Computed values

Within rev-vdW-DF2, W(CH3C(CH2)(CH3)N)((CH3)3CN) dissociation to W((CH3)3CN) + CH3C(CH2)(CH3)N (all species adsorbed on W(110)) is found to have a W-C distance in the transition state (breaking bond) of 3.19 Å, a magnitude of the transition state's imaginary frequency (rigid slab) of 248 cm-1, a net Bader charge on the adsorbate in the transition state of -1.80 e and a zero-point correction to the forward barrier of -0.04 eV.